DFT results

According to BEEF-vdW, Cr2FePt9 in P4/mmm has an average DOS within approximately ±0.4 eV of the Fermi level of 1.145 states/eV per atom, a spin polarization around the Fermi energy of 29.10 % and a largest local spin magnetic moment μ_spin of 3.315 Bohr magnetons.